tetragonal Li4Zn2GaAl (space group P-4m2, no. 115) by r2SCAN -> magnetization M 0.0 μB per atom